crystal, system, functional, remark, result
"CH₂CHCH₂ adsorbed on the Si-precovered (13.7 nm⁻²), Co/Si-terminated (100) surface of CoSi", slab cell with a surface area of 1.17 nm², rev-vdW-DF2, "the surface itself rearranges; the layer rearranges into a higher form than its reference, and a lower one may exist", shortest bond from adsorbate C to surface Si 1.91 Å; longest C-H bond length within the adsorbate 1.11 Å; C-C bond length within the adsorbate 1.55 Å
amorphous SiO₂ with a surface OH density of 4.1 nm⁻², "C atom (in C11H24N3Zr; bonded to H, 2 C and Zr; one of 5 alike) of reacted ZrCp(NMe2)3 (turned into C11H24N3Zr (with H from the slab, on O)), areal coverage of 0.69 per square nanometer", PBEsol ΔSCF on r²SCAN+rVV10 geometries, "not checked against measurements; one small patch, and a learned potential made the glass; the surface is metastable, as it has a lower form; other products may be lower", "core-level C 1s binding-energy shift (relative to C bonded to H, 2 C and Zr in gaseous ZrCp(NMe2)3) -0.10 eV"
reaction Mo((CH3)3CN)2Cl2* → Mo((CH3)3CN)2Cl* + Cl* on Mo(110), -, optB88-vdW//rev-vdW-DF2, the same calculation in rev-vdW-DF2 missed its lab check; it probably has a faster way to split; an earlier saddle may be higher, activation barrier from the adsorbed reactant 0.23 eV; energy of the transition state relative to the gas-phase reactant -5.31 eV
"aqueous conversion of [Sn(NH3)3(H2O)2]²⁺ (roughly square pyramidal, singlet) to [Sn(NH3)3(H2O)]²⁺ (seesaw, singlet)", water gained or lost referenced to the liquid, LC-ωPBE-D3(BJ)/SMD//B3LYP-D4 with no outer waters, not checked against measurements, standard Gibbs energy change at 25 °C -7.5 kJ/mol